| Compound | Case | Method | Ti-N distance at the transition state (a bond that the reaction breaks) [Å] | Lower bound on the transition state's imaginary frequency [cm-1] |
|---|---|---|---|---|
| Ru(0001) clean surface | reaction Ti(NMe2)3* → Ti(NMe2)2* + NMe2* (further dissociation; following Ti(NMe2)4 → Ti(NMe2)3* + NMe2*; the grafted Ti is bonded to three Ru of the surface), periodic surface cell, 1.01 nm² | r²SCAN+rVV10 | 2.55 | 129 |